Computed values

Mg4Se3S in #221; GGA-PBEsol; atomic volume 20 Å3/atom
zinc blende HfC; GGA-PBE; atomic volume 16 Å3/atom